According to PBE, a nanosheet of LuTe3 (keeping the YTe3 lattice) has an average nearest-neighbour interatomic distance of 3.095 Å, a thickness between the outermost atoms of 8.951 Å and an average nearest-neighbor distance at the 9-coordinate Lu site of 3.228 Å.
According to PBEsol, CeAg2Ga2 (I4/mmm) (remark: doubtful) has an average DOS within approximately ±0.2 eV of the Fermi level of 1.659 states/eV per atom and a spin polarization P close to the Fermi level of 52.57 %.
According to PBEsol, In2CTe (R3m) (+1.5% biaxial strain in the (0001) plane, other dimensions held) has a computed energy gap of 0.00 eV.
At the RPBE level, Hf2ScKO6 (Amm2, #38) shows a formation energy of -3.03 eV atom⁻¹.
According to HSE06@PBE, Al3InP2As2 (Pmm2, #25) (external pressure of 0.5 GPa) has a computed energy gap of 1.78 eV.
At the WC level, CdSnPBi (R3m, #160) (keeping the CdSnPSb lattice) (remark: doubtful) shows an average DOS within approximately ±0.2 eV of the Fermi level of 0.058 states/eV per atom.
At the PBEsol level, InAlGaP3 (P3m1, #156) shows an atomic volume of 21.9 Å³ per atom.
According to WC, PtCoSi2 (Pmn21) has an average DOS within approximately ±0.2 eV of the Fermi level of 0.225 states/eV per atom.